Calculated properties

Task: estimate the DFT-LDA result for a (110)-oriented surface of Sc$_{5}$NiAg$_{4}$ (space group P4/mmm) (6.9 Å thick film) (remark: doubtful: it includes the strain energy of another functional's geometry).
Answer: surface energy 1.49 J/m2

Task: estimate the DFT (PBEsol) result for the (100) surface of BaZn2Sb2 (space group P4/nmm) (12.6 Å film).
Answer: surface energy 0.46 J/m2

Q: What does HSE06 hybrid DFT give for a (110)-oriented surface of CaMg$_{2}$Y$_{3}$ (space group P4/mmm) (5.3 Å thick film) (remark: doubtful: it includes the strain energy of another functional's geometry)?
A: The surface energy is 0.83 J/m2.

Task: estimate the r2SCAN meta-GGA result for the (100) surface of Ti5IrGa2 (space group I4/mmm) (6.8 Å film).
Answer: surface energy 1.95 J/m2

Task: estimate the DFT (PBEsol) result for a (100)-oriented surface of NaIO$_{3}$ (sodium iodate) (space group Pnma) (12.8 Å thick film).
Answer: surface energy 0.30 J/m2

Task: estimate the DFT (PBEsol) result for a (001)-oriented surface of FeAl$_{5}$ (space group Pmma) (6.9 Å thick film).
Answer: surface energy 1.40 J/m2

Task: estimate the r2SCAN meta-GGA result for a (0001)-oriented surface of TiPt$_{2}$Al$_{4}$ (space group R$\bar{3}$m) (13.8 Å thick film).
Answer: surface energy 1.66 J/m2

Q: What does HSE06 hybrid DFT give for a (010)-oriented surface of In$_{4}$GaP$_{4}$As (space group Imm2) (8.2 Å thick film) (remark: doubtful: it includes the strain energy of another functional's geometry)?
A: The surface energy is 0.64 J/m2.

Q: What does r2SCAN meta-GGA give for a (001)-oriented surface of ZnAs$_{2}$ (zinc diarsenide) (space group P4$_{3}$2$_{1}$2) (9.7 Å thick film)?
A: The surface energy is 0.44 J/m2.

Task: estimate the HSE06 hybrid DFT result for the (11-20) surface of Sc4Pd2NiZn (space group R-3m) (11.5 Å film) (remark: doubtful: it includes the strain energy of another functional's geometry).
Answer: surface energy 1.26 J/m2

Task: estimate the PET-OMAD-S (machine-learned potential) result for the (11-20) surface of Ti4C2PSe (space group P-6m2) (6.4 Å film).
Answer: surface energy 2.43 J/m2

Task: estimate the vdW-DF3-opt1 result for a (110)-oriented surface of LiNbOsSn (space group F$\bar{4}$3m) (11.1 Å thick film) (remark: doubtful: it includes the strain energy of another functional's geometry).
Answer: surface energy 2.15 J/m2

Task: estimate the r2SCAN+SOC result for a (10$\bar{1}$0)-oriented surface of YHg$_{3}$ (space group P6$_{3}$/mmc) (11.3 Å thick film) (remark: doubtful: it includes the strain energy of another functional's geometry).
Answer: surface energy 0.84 J/m2

Task: estimate the DFT-LDA result for a (11$\bar{2}$0)-oriented surface of MgTlO$_{6}$I (space group P312) (10.4 Å thick film) (remark: doubtful: it includes the strain energy of another functional's geometry).
Answer: surface energy 1.51 J/m2

Task: estimate the r2SCAN+rVV10 result for a (101)-oriented surface of La$_{3}$Cu$_{4}$P$_{4}$O$_{2}$ (space group I4/mmm) (3.9 Å thick film) (remark: doubtful: it includes the strain energy of another functional's geometry).
Answer: surface energy 1.18 J/m2

Q: What does TM give for the (11-20) surface of CaAg2S2 (space group P-3m1) (10.3 Å film) (remark: doubtful: it includes the strain energy of another functional's geometry)?
A: The surface energy is 0.77 J/m2.

Q: What does DFT-LDA give for a (110)-oriented surface of TiCoNiCu (space group P4mm) (4.2 Å thick film) (remark: doubtful: it includes the strain energy of another functional's geometry)?
A: The surface energy is 2.17 J/m2.

Q: What does optB88-vdW give for a (100)-oriented surface of BaInP (space group Pnma) (3.8 Å thick film) (remark: doubtful: it includes the strain energy of another functional's geometry)?
A: The surface energy is 0.66 J/m2.

Task: estimate the r2SCAN meta-GGA result for the (010) surface of AgInTe2 (space group Pna21) (9.1 Å film).
Answer: surface energy 0.25 J/m2

Task: estimate the r2SCAN+rVV10 result for a (110)-oriented surface of Hf$_{5}$Ru$_{4}$Ni (space group P4/mmm) (9.0 Å thick film) (remark: doubtful: it includes the strain energy of another functional's geometry).
Answer: surface energy 2.57 J/m2

Q: What does HISS+SOC give for a (010)-oriented surface of Ag$_{2}$CdSiSeTe$_{3}$ (space group Cm) (8.8 Å thick film) (remark: doubtful: it includes the strain energy of another functional's geometry)?
A: The surface energy is 0.36 J/m2.

Q: What does DFT (PBEsol) give for the (100) surface of GaBi2 (space group I4/mmm) (9.3 Å film)?
A: The surface energy is 0.51 J/m2.

Q: What does r2SCAN+SOC give for a (110)-oriented surface of V$_{2}$Rh$_{3}$ (space group Immm) (8.6 Å thick film)?
A: The surface energy is 2.31 J/m2.

Task: estimate the DFT (PBEsol) result for a (001)-oriented surface of Ba$_{2}$PbF$_{6}$ (space group Immm) (19.2 Å thick film).
Answer: surface energy 0.46 J/m2